* hexagonal germanium oxide: PBEsol E_f -1.7 eV/atom [experiment: formation enthalpy = -131.7 kcal/mol (quartz type)]
* SnNbTe4 (P-6m2): optB88-vdW volume 31 Å^3/atom
* orthorhombic SnSi₃Ge₄ (I2₁2₁2₁): PBEsol E_f 0.0 eV/atom
* monoclinic copper(I) chromite (C2/m), +1% equibiaxial strain in (001), other strain components zero: CHGNet 0.3.0 (machine-learned potential) (remark: doubtful) strain energy per atom 1.279 meV per atom, mean in-plane stress σ∥ (positive = tensile) 1.616 GPa